First-principles data

PBEsol (partly with r2SCAN force constants) + T-matrix and Boltzmann transport predicts that Mo on the Al site (MoAl) in AlN (charge +1, 2 unpaired electrons, no free-carrier scattering, 1e20 defects/cm³, averaged over directions) (remark: the same calculation in r2SCAN missed its lab check on dopants that give free carriers; the defect's scattering is probably a little low; leaves out scattering by the defect's spin or reorientation) has a κ$_L$ reduction at 300 K of 61 % and a Δ(1/κ) at 300 K of 5.1 m K/kW.
HSE06 (partly with r2SCAN force constants) + T-matrix and Boltzmann transport gives Si on the As site (SiAs) in AlAs (charge -1, no free-carrier scattering, 1e20 defects/cm³) (remark: the same calculation in r2SCAN missed its lab check on dopants that give free carriers; the defect's scattering is probably a little low) a κ$_L$ reduction at 300 K of 35 % and a Δ(1/κ) at 300 K of 5.4 m K/kW.
HSE06 (partly with r2SCAN force constants) + T-matrix and Boltzmann transport gives Na on the Zn site (NaZn) in ZnInGaO$_4$ (space group R3m, no. 160) (ordered model, charge -1, no free-carrier scattering, 1e20 defects/cm³, averaged over directions) (remark: the same calculation in r2SCAN missed its lab check on dopants that give free carriers; the defect's scattering is probably a little low; the change in the bonds probably reaches beyond the atoms calculated; the real, disordered material conducts heat much less well; probably a little high, from the phonon mesh) a κ$_L$ reduction at 300 K of 7.9 % and a Δ(1/κ) at 300 K of 3.4 m K/kW.
PBEsol (partly with r2SCAN force constants) + T-matrix and Boltzmann transport gives Sc on the C site (ScC) in 3C-SiC (space group F$\bar{4}$3m, no. 216) (charge +3, Sc relaxed off the site, like an interstitial beside a vacancy, no free-carrier scattering, 1e20 defects/cm³) (remark: the same calculation in r2SCAN missed its lab check on dopants that give free carriers; the defect's scattering is probably a little low; from a small supercell, whose images affect the defect strongly) a κ$_L$ reduction at 300 K of 70 % and a Δ(1/κ) at 300 K of 4.8 m K/kW.
HSE06 (partly with r2SCAN force constants) + T-matrix and Boltzmann transport predicts that a F interstitial defect (F$_\text{i}$) in β-Ga$_2$O$_3$ (charge -1, no free-carrier scattering, 1e20 defects/cm³, averaged over directions) (remark: the same calculation in r2SCAN missed its lab check on dopants that give free carriers; the defect's scattering is probably a little low; probably a little high, from the phonon mesh) has a κ$_L$ reduction at 300 K of 12 % and a Δ(1/κ) at 300 K of 8.3 m K/kW.
HSE06 (partly with r2SCAN force constants) + T-matrix and Boltzmann transport gives Be on Ga's site in wurtzite GaN (space group P63mc) (charge -1, no free-carrier scattering, 1e20 defects/cm³, averaged over directions) (remark: the same calculation in r2SCAN missed its lab check on dopants that give free carriers; the defect's scattering is probably a little low) a κ$_L$ reduction at 300 K of 32 % and a Δ(1/κ) at 300 K of 2.0 m K/kW.
r2SCAN + T-matrix and Boltzmann transport gives substitutional In (InC) in C (space group Fd$\bar{3}$m, no. 227) (charge -1, no free-carrier scattering, 1e20 defects/cm³) (remark: this method missed its lab check on dopants that give free carriers) a κ$_L$ reduction at 300 K of 80 % and a Δ(1/κ) at 300 K of 1.7 m K/kW.
r2SCAN + T-matrix and Boltzmann transport gives Ca on Zn's site in wurtzite ZnO (space group P63mc) (neutral, 1e20 defects/cm³, averaged over directions) (remark: this method missed its lab check) a κ$_L$ reduction at 300 K of 22 % and a Δ(1/κ) at 300 K of 5.7 m K/kW.
r2SCAN + T-matrix and Boltzmann transport gives C on O's site in MgO (space group Fm-3m) (neutral, 2 unpaired electrons, 1e20 defects/cm³) (remark: this method missed its lab check; leaves out scattering by the defect's spin or reorientation; the change in the bonds probably reaches beyond the atoms calculated) a κ$_L$ reduction at 300 K of 16 % and a Δ(1/κ) at 300 K of 3.7 m K/kW.
HSE06 (partly with r2SCAN force constants) + T-matrix and Boltzmann transport predicts that C on the B site (CB) in zinc-blende BAs (charge +1, no free-carrier scattering, 1e20 defects/cm³) (remark: the same calculation in r2SCAN missed its lab check on dopants that give free carriers) has a κ$_L$ reduction at 300 K of 53 % and a Δ(1/κ) at 300 K of 0.70 m K/kW.
PBEsol (partly with r2SCAN force constants) + T-matrix and Boltzmann transport gives W on the B site (WB) in zinc-blende BP (charge +1, 2 unpaired electrons, no free-carrier scattering, 1e20 defects/cm³) (remark: the same calculation in r2SCAN missed its lab check on dopants that give free carriers; leaves out scattering by the defect's spin or reorientation; from a small supercell, whose images affect the defect strongly) a κ$_L$ reduction at 300 K of 79 % and a Δ(1/κ) at 300 K of 7.4 m K/kW.
HSE06 (partly with r2SCAN force constants) + T-matrix and Boltzmann transport predicts that a Si interstitial defect (Si$_\text{i}$) in GaAs (charge +2, no free-carrier scattering, 1e20 defects/cm³) (remark: the same calculation in r2SCAN missed its lab check on dopants that give free carriers; the defect's scattering is probably a little low; from a small supercell, whose images affect the defect strongly) has a κ$_L$ reduction at 300 K of 36 % and a Δ(1/κ) at 300 K of 12 m K/kW.
PBEsol (partly with r2SCAN force constants) + T-matrix and Boltzmann transport gives a Cu interstitial defect (Cu$_\text{i}$) in zinc-blende BN (charge -1, no free-carrier scattering, 1e20 defects/cm³) (remark: the same calculation in r2SCAN missed its lab check on dopants that give free carriers; the defect's scattering is probably a little low; from a small supercell, whose images affect the defect strongly) a κ$_L$ reduction at 300 K of 71 % and a Δ(1/κ) at 300 K of 2.9 m K/kW.
r2SCAN + T-matrix and Boltzmann transport predicts that Zn on the In site (ZnIn) in InAs (charge -1, no free-carrier scattering, 1e20 defects/cm³) (remark: this method missed its lab check on dopants that give free carriers; the defect's scattering is probably a little low; the change in the bonds probably reaches beyond the atoms calculated; the host's gap nearly or wholly closes in this functional) has a κ$_L$ reduction at 300 K of 16 % and a Δ(1/κ) at 300 K of 7.6 m K/kW.
HSE06 (partly with r2SCAN force constants) + T-matrix and Boltzmann transport gives Zn on the Al site (ZnAl) in cubic AlP (charge -1, no free-carrier scattering, 1e20 defects/cm³) (remark: the same calculation in r2SCAN missed its lab check on dopants that give free carriers; the defect's scattering is probably a little low) a κ$_L$ reduction at 300 K of 47 % and a Δ(1/κ) at 300 K of 8.4 m K/kW.